Computed values

According to r2SCAN+D4, the (0001) surface of Sb1 Si1 Te3 (R-3) has a valence band maximum below the vacuum level of 5.0 eV. At the r2SCAN+rVV10 level, the (011) surface of lithium gold sulfide (LiAuS) (Fddd) shows a valence band maximum below the vacuum level of 5.1 eV. According to r2SCAN+rVV10, the (100) surface of scandium telluride (Sc2Te3) (Fddd) has a valence band maximum below the vacuum level of 5.2 eV. At the r²SCAN level, the (001) surface of Ca2Zn(PO4)2 (P-1) shows a valence band maximum below the vacuum level of 7.3 eV. According to r²SCAN, the (010) surface of rubidium silver sulfide (RbAgS3) (C2/c) has a valence band maximum below the vacuum level of 3.9 eV. At the r²SCAN level, the (101) surface of orthorhombic LaBO3 shows a valence band maximum below the vacuum level of 5.7 eV. According to r2SCAN+rVV10, the (11-20) surface of Ge1 N1 Na1 (P63mc) has a valence band maximum below the vacuum level of 3.2 eV. At the r²SCAN level, the (100) surface of Cu1 S3 Sb1 (P21/c) shows a valence band maximum below the vacuum level of 4.8 eV. At the r2SCAN+rVV10 level, the (0001) surface of Ba5Ta4O15 (P-3m1) shows a valence band maximum below the vacuum level of 5.0 eV. At the r²SCAN level, the (100) surface of defect chalcopyrite ZnAl2Te4 shows a valence band maximum below the vacuum level of 5.5 eV. At the r2SCAN+rVV10 level, the (210) surface of silver selenide (Ag2Se) (Pnma) shows a valence band maximum below the vacuum level of 5.2 eV. According to r2SCAN+rVV10, the (111) surface of scandium titanium oxide (Sc3TiO6) (Ia-3) has a valence band maximum below the vacuum level of 2.8 eV. According to r²SCAN, the (100) surface of zircon ErVO4 (remark: 4f levels left out) has a valence band maximum below the vacuum level of 7.6 eV. According to r²SCAN, the (100) surface of zirconium molybdenum oxide (ZrMoO5) (C2/c) has a valence band maximum below the vacuum level of 7.5 eV. At the r²SCAN level, the (001) surface of Cd2SnAs4 (Pnma) shows a valence band maximum below the vacuum level of 4.8 eV. According to r²SCAN, the (001) surface of barium strontium scandium oxide (Ba2SrSc2O6) (I4/mmm) has a valence band maximum below the vacuum level of 3.8 eV. According to r2SCAN+rVV10, the (0001) surface of MnI2 (P-3m1) has a valence band maximum below the vacuum level of 6.1 eV. At the r²SCAN level, the (0001) surface of Rb2GeF6 (P-3m1) shows a valence band maximum below the vacuum level of 8.1 eV. At the r²SCAN level, the (111) surface of cubic SrF2 shows a valence band maximum below the vacuum level of 8.1 eV. In experiments on SrF2 (Fm-3m), the ionisation energy is 10.96 eV (printed as work function, Fermi energy plus half the gap). According to r2SCAN+rVV10, the (110) surface of LiGe2N3 (Cmc21) has a valence band maximum below the vacuum level of 5.9 eV. According to r²SCAN, the (11-1) surface of mercury cadmium oxide (HgCdO2) (C2/m) has a valence band maximum below the vacuum level of 5.3 eV. According to r2SCAN+rVV10, the (10-2) surface of indium thorium selenide (In2ThSe3) (P21/m) has a valence band maximum below the vacuum level of 4.8 eV. At the r²SCAN level, the (010) surface of Fe1 O7 Sb1 Y2 (Imma) shows a valence band maximum below the vacuum level of 5.1 eV. According to r²SCAN, the (10-2) surface of Rb2 S7 Sb4 (P21/c) has a valence band maximum below the vacuum level of 4.5 eV.